According to r²SCAN, an In atom (bonded to 5 O; 3.98 Å from the defect) at an O vacancy (charge 0; the missing O was bonded to 1 In, 1 Ga and 1 Zn; nearest metals Zn at 1.4 Å, Ga at 1.7 Å, In at 1.9 Å, Zn at 2.8 Å and Zn at 3.4 Å) in low-density amorphous structure of InGaZnO4 at 5.53 grams per cubic centimetre (remark: not checked against measurements; a learned potential made the glass; with the core hole its sign may differ) has an initial-state In 1s core-level shift (CLS) from the mean In binding energy in the defect-free film of 0.16 eV and an In 1s binding energy shift in the initial-state approximation, relative to the same atom without the defect of -0.01 eV.